Simulation summary

Compound, Space group, System, Theory, Cubic forces at classical thermal displacements percent of harmonic, Four phonon percent of heat carrying phonons scattering, Tunnelling percent of conductivity
TiMgBi₂O₆, "R3, No. 146", T/K = 300, DFT-r2SCAN, 15, 21, 24